First-principles data

Li2Mg5Ni3O10 (C2/m, no. 12) / r2SCAN (remark: the magnetic order is undecided) / net magnetic moment μ: 0.2 μB per atom
NaCr2O3 (P-3m1) / r2SCAN / net magnetic moment μ: 0.0 μB per atom
CsAuF4 (Immm, no. 71) / HSE06 / net magnetic moment μ: 0.0 μB per atom
Cs3Sc4S8 (R-3m, no. 166) / r2SCAN / net magnetic moment μ: 0.0 μB per atom